Crystal & Symmetry & Method & Remark & top zone-centre optical mode [cm-1] \\
\hline
Y₆CoO₁₂ & R3̄, no. 148 & PBEsol & without LO-TO splitting & 596 \\